First-principles data

| Formula | Symmetry | Method | Shear modulus [GPa] | Young's modulus [GPa] |
|---|---|---|---|---|
| Ba5Y8Zn4O21 | I4/m | r2SCAN+rVV10 | 64 | 165 |